Simulation summary

With HSE06-D3(BJ)//r2SCAN+rVV10, we obtain for the etch step (*N)2SiF2 + HF(g) → (*N)SiF3 + *NH (HF breaking the Si-N back bond, with a neighbouring group of the surface as the proton's relay; once the site has reacted with 1 HF) on amorphous Si$_{3}$N$_{4}$ surface terminated with 4.3 NH$_{2}$ and 4.3 NH per nm² (attack on the 1.73 Å bond of the Si with pre-reaction bonds to F (1.59, 1.60 Å) and N (1.72, 1.73 Å), in a cell of 1.16 nm²) (remark: its edge-sharing tetrahedra may be unusually reactive; one patch of a glass that a learned potential made; one site of one small amorphous model; the surface is metastable, as it has a lower form) a calculated HOMO–LUMO gap of the thin slab with the reaction products adsorbed, including surface states of 4.54 eV.
With HSE06-D3(BJ)//r2SCAN+rVV10, we obtain for the reaction Hf(NMe2)4 → Hf(NMe2)3* + NMe2* (dissociative adsorption) on adsorbate-free amorphous HfO$_{2}$ (simulation cell of area 1.19 nm²) (remark: one patch of a glass that a learned potential made) a calculated thin-slab E$_{g}$ including surface states prior to reaction of 5.28 eV, a vacuum-referenced highest occupied level of the unreacted slab of -7.80 eV, a lowest unoccupied orbital energy of the unreacted slab on the vacuum scale of -2.52 eV and a calculated HOMO–LUMO gap of the thin slab with adsorbed reaction products (including surface states) of 3.75 eV.
With HSE06-D3(BJ)//r2SCAN+rVV10, we obtain for the reaction SiH2CH3* + H* → SiH2* + CH4(g) (elimination from an adsorbed fragment; the group's CH3 leaves with the other site's H) at two bonded surface atoms (Ge-SiH2CH3 and Ge-H) on otherwise H-covered Si(110) (1.25 nm² cell) (remark: its k-points omit Γ, so the gap may be too wide) a calculated thin-slab E$_{g}$ including surface states prior to reaction of 2.48 eV, a vacuum-referenced highest occupied level of the unreacted slab of -5.35 eV, a lowest unoccupied orbital energy of the unreacted slab on the vacuum scale of -2.87 eV and a calculated thin-slab band gap including surface states at the transition state of 2.32 eV.
With HSE06-D3(BJ)//r2SCAN+rVV10, we obtain for the etch step (*NH)SiF3 + HF(g) + H2O(g) → *NH2 + H2O(g) + SiF4(g) (HF breaking the last Si-N back bond, with H2O as the proton's relay) on hydroxylated (101) face of α-cristobalite (SiO$_{2}$) bearing 4.9 Q³ silanols per nm² (in-plane cell area of 1.63 nm²) a calculated E$_{g}$ of the thin slab before reaction, surface states included of 7.10 eV, a vacuum-aligned HOMO level of the starting slab of -8.65 eV, a slab conduction band minimum (CBM) including surface states, relative to vacuum, before reaction of -1.55 eV, a calculated HOMO–LUMO gap of the thin slab after the step (including surface states, any gaseous product removed) of 6.97 eV, a top of the slab's occupied states relative to vacuum at the end of the step, with any evolved gas removed of -8.26 eV and a lowest unoccupied energy level of the slab relative to vacuum after the reaction step and removal of any gaseous product of -1.29 eV.
With r2SCAN+rVV10, we obtain for the etch step (*Ge)(*GeH)2GeH + H2O(g) → (*GeH)2GeH(OH) + *GeH (H2O breaking the Ge-Ge back bond) on H/Ge(110) at a coverage of one H on every top-layer Ge atom (in-plane cell area of 1.36 nm²) (remark: its k-points omit Γ, so the gap may be too wide) a calculated E$_{g}$ of the thin slab before reaction, surface states included of 2.13 eV and a calculated HOMO–LUMO gap of the thin slab with the reaction products adsorbed, including surface states of 2.14 eV.
With r2SCAN+rVV10, we obtain for the etch step (*Si)2(*SiBr)SiBr + H2O(g) → (*Si)2SiBr(OH) + *SiHBr (H2O breaking the Si-Si dimer bond) on (2×1)-reconstructed Si(100) surface with each dimer atom capped by a single Br (in-plane cell area of 1.18 nm²) (remark: its k-points omit Γ, so the gap may be too wide) a calculated E$_{g}$ of the thin slab before reaction, surface states included of 1.48 eV, a calculated band gap of the thin slab at the transition state, including surface states of 1.43 eV and a calculated HOMO–LUMO gap of the thin slab with the reaction products adsorbed, including surface states of 1.51 eV.
With HSE06-D3(BJ)//r2SCAN+rVV10, we obtain for the etch step SF4(g) → F (on 1 Ga) + SF3 (on 1 Ga and 1 N) (SF4 breaking its S-F bond) on bare GaN(10-10) (0.99 nm² cell) a calculated E$_{g}$ of the thin slab before reaction, surface states included of 2.82 eV, a vacuum-aligned HOMO level of the starting slab of -6.30 eV, a slab conduction band minimum (CBM) including surface states, relative to vacuum, before reaction of -3.49 eV and a calculated HOMO–LUMO gap of the thin slab with the reaction products adsorbed, including surface states of 2.91 eV.
Calculations on a neutral Ga atom on Al's site in pristine (11$\bar{2}$0) facet of AlN (simulation cell of area 1.07 nm²) with HSE06-D3(BJ)//r2SCAN+rVV10 (remark: its k-points omit Γ, so the gap may be too wide) yield a calculated gap of the thin slab with its surface states (with Ga in the fifth atomic layer) of 4.79 eV, a highest occupied level of the slab (with Ga in the fifth atomic layer, relative to vacuum) of -6.62 eV and a lowest unoccupied level of the slab (with Ga in the fifth atomic layer, relative to vacuum) of -1.83 eV.